{"compound": "WMoSeTe3", "space_group": "#6", "method": "rev-vdW-DF2", "hole mass (harmonic mean over directions) [m_e]": 1.518}
{"compound": "CaPbMg4S6O24", "space_group": "#147", "method": "DFT (PBE)", "remark": "doubtful", "hole mass (harmonic mean over directions) [m_e]": 7.374}
{"compound": "Li2TaNbO6", "space_group": "#146", "method": "DFT (PBE)", "hole mass (harmonic mean over directions) [m_e]": 1.851, "energy of mixing from LiNbO3 and LiTaO3 in the R-3 structure [meV/atom]": 0.799}
{"compound": "ScGaIn2O6", "space_group": "#146", "method": "r2SCAN meta-GGA", "hole mass (harmonic mean over directions) [m_e]": 1.931}
{"compound": "Y2TaNbO8", "space_group": "#5", "method": "revTPSS", "hole mass (harmonic mean over directions) [m_e]": 1.760}
{"compound": "potassium trifluorozincate fluoroperovskite", "method": "SCAN", "remark": "doubtful", "hole mass (harmonic mean over directions) [m_e]": 1.108}
{"compound": "ScInCd2Al2O8", "space_group": "#6", "method": "r2SCAN meta-GGA", "remark": "doubtful", "hole mass (harmonic mean over directions) [m_e]": 3.421}
{"compound": "W2SeTe3", "space_group": "#12", "system": "2D form, 2L", "method": "GLLB-SC", "hole mass (harmonic mean over directions) [m_e]": 0.418}
{"compound": "InAl3O6", "space_group": "#8", "method": "DFT (PBEsol)", "hole mass (harmonic mean over directions) [m_e]": 2.829}
{"compound": "CdSnSiGeO7", "space_group": "P1", "method": "PBE+D3", "remark": "doubtful", "hole mass (harmonic mean over directions) [m_e]": 2.864}
{"compound": "Sn2ZnO3", "space_group": "#11", "method": "PBE+D3", "remark": "doubtful", "hole mass (harmonic mean over directions) [m_e]": 1.115}
{"compound": "SiCO4", "space_group": "Cc", "method": "PBE+D3", "remark": "doubtful", "hole mass (harmonic mean over directions) [m_e]": 3.089}
{"compound": "Sb6STe8", "space_group": "#12", "system": "2D form, 2L", "method": "DFT-LDA", "remark": "doubtful", "hole mass (harmonic mean over directions) [m_e]": 0.293}
{"compound": "4H-PbI2", "space_group": "P63mc", "system": "sheet, 2 layers", "method": "r2SCAN+D3(BJ)", "hole mass (harmonic mean over directions) [m_e]": 2.088}
{"compound": "schiavinatoite (BNbO4)", "method": "DFT (PBE)", "hole mass (harmonic mean over directions) [m_e]": 1.895}
{"compound": "InGaSe2", "space_group": "#186", "method": "r2SCAN+rVV10", "hole mass (harmonic mean over directions) [m_e]": 0.216}